Computed values

[MGGAC] ZrPtSe3Te in Cm, at 1.5 GPa: density of states within about 0.2 eV of the Fermi level = 0.129 states/eV per atom
[r2SCAN] 4H-GeC in P63mc: lowest optical phonon at the zone centre (negative if imaginary) = 122.4 cm⁻¹, mean electronic relative permittivity = 7.583, long-wavelength refractive index (mean over directions) = 2.754, birefringence (extraordinary less ordinary index) = 0.040
[LDA] rubidium lithium mercury selenide RbLiHgSe2 in I-4m2 (remark: doubtful: it includes the strain energy of another functional's geometry): energy of formation = -0.92 eV per atom
[BLYP] V-Re compound VRe in Imma (remark: doubtful: it includes the strain energy of another functional's geometry): energy of formation = -0.29 eV per atom
[PBEsol] InAsS2 in R-3m: density of states within about 0.2 eV of the Fermi level = 0.189 states/eV per atom, mean Fermi velocity = 8.011 10⁵ m/s
[r2SCAN] V-Au compound VAu3 in Pm-3m, keeping the VPt3 lattice (remark: doubtful): bulk modulus = 301 GPa
[HISS] palladium gold telluride Pd2AuTe6 in P-31c: density of states within about 0.4 eV of the Fermi level = 0.425 states/eV per atom
[r2SCAN] Fe-Pb compound FePb4 in P4/mcc: spin polarisation near the Fermi level = -9.06 %, largest spin moment on one atom = 2.835 μB
[r2SCAN] Nb-V-Rh compound Nb4VRh5 in P4/mmm, -0.75% biaxial strain parallel to (001): strain normal to the (001) plane = 0.671 %
[PBEsol] ordered Sc0.5Al0.5N in C2/m, keeping the GaAlN2 lattice: mean electron mass = 0.29 electron masses
[vdW-DF-C09] barium aluminum zirconium oxide BaAl2ZrO6 in P21/c, at 5 GPa: hole mass (harmonic mean over directions) = 1.415 m_e
[r2SCAN] calcium zinc tungsten oxide Ca2ZnWO6 in I4/m, keeping the Sr2ZnWO6 lattice: mean distance to the nearest neighbour = 2.062 Å, mean distance from the Ca site to its 12 nearest neighbours = 2.830 Å